| formula | symmetry | system | functional | remark | substitutional energy [eV] |
|---|---|---|---|---|---|
| Be$_{2}$CuGaS$_{4}$ | #121 | point defect Sn$_\text{Ga}$, 1 in every 4 substituted | SevenNet-l3i5 (machine-learned potential) | - | 1.35 |
| Pb$_{2}$SnS$_{2}$Se | #164 | point defect As$_\text{Se}$, 1 in every 4 substituted | MACE-MPA-0 (machine-learned potential) | - | 1.37 |
| Se$_{2}$S | #4 | point defect Sb$_\text{Se}$ (site 2 of 2), 1 in every 24 substituted | PET-OMat-S+D3(BJ) (machine-learned potential) | - | 0.19 |
| Sr$_{3}$Cd$_{2}$P$_{4}$ | #12 | point defect Ge$_\text{P}$ (8-fold site), 1 in every 16 substituted | PET-OMat-S (machine-learned potential) | - | 1.01 |
| beta′-molybdenum trioxide | - | point defect La$_\text{Mo}$ (site 2 of 2), 1 in every 8 substituted | HSE06 | doubtful: it includes the strain energy of another functional's geometry | 2.77 |
| Hf$_{4}$PdCu | #65 | point defect Fe$_\text{Cu}$, 1 in every 6 substituted | HSE06 | doubtful: it includes the strain energy of another functional's geometry | 1.49 |
| TiTaRu$_{6}$ | #123 | point defect Ni$_\text{Ru}$ (next to 8 Ru and 4 Ti), 1 in every 24 substituted | HSE06 | - | 0.15 |
| Cd3STe2 | Imm2 | Br substituting for S, 1 in 5 | PBEsol | - | 0.68 |
| Ti6CuGa2 | P-62m | Hf substituting for Ti (12-fold site), 1 in 18 | r²SCAN+SOC | doubtful: it includes the strain energy of another functional's geometry | 0.14 |
| TiVO$_{3}$ | #1 | point defect Zr$_\text{Ti}$ (site 3 of 4), 1 in every 8 substituted | PBEsol | not the ground state; doubtful | -0.10 |
| Sr$_{3}$Ga$_{3}$Si$_{2}$SbO$_{14}$ | #150 | point defect In$_\text{Ga}$, 1 in every 6 substituted | r2SCAN | - | 1.19 |
| Mo$_{2}$Ga$_{2}$C | #194 | point defect As$_\text{Ga}$, 1 in every 16 substituted | optPBE-vdW | doubtful: it includes the strain energy of another functional's geometry | -0.04 |
| Si2GeSn | P1 | As substituting for Sn (next to 4 Si), 1 in 8 | r2SCAN | doubtful: it includes the strain energy of another functional's geometry | -0.32 |
| ordered Hf$_{0.5}$Zr$_{0.5}$SSe | #10 | point defect P$_\text{Se}$ (next to 3 Zr), 1 in every 8 substituted | r²SCAN+rVV10 | doubtful | 2.29 |
| IrNi2 | I4/mmm | Pt substituting for Ni, 1 in 18 | r2SCAN | - | -0.04 |
| ordered Ba$_{2.5}$Sr$_{2.5}$Mg | #12 | point defect Na$_\text{Sr}$ (13-fold site), 1 in every 15 substituted | r2SCAN | - | 0.22 |